At the r2SCAN meta-GGA level, Ir-193 Mossbauer data on tetragonal Ca2Ir3AuGe4 in P-4m2, #115 shows a mean IS (vs. metallic Ir) of 0.41 mm/s.
At the r2SCAN meta-GGA level, monoclinic NiIr2Cu in C2/m, #12 shows a DOS(EF) (with SOC) of 1.03 per eV per atom and an E_coh with spin-orbit coupling of 5.27 eV/atom.
At the HSE06 hybrid DFT level, monoclinic Ba6Sb2PN in P2_1/c, #14 shows a calculated E_gap of 1.36 eV.
At the r2SCAN+rVV10 level, C16H32CoN6O14 in P-1 shows an EFG Vzz (Co) of -16.4 ×10²¹ V/m², an asymmetry parameter of the electric field gradient at Co of 0.48, a Co quadrupolar coupling magnitude of 167 MHz and a frequency of the uppermost Co NQR line of 34.8 MHz.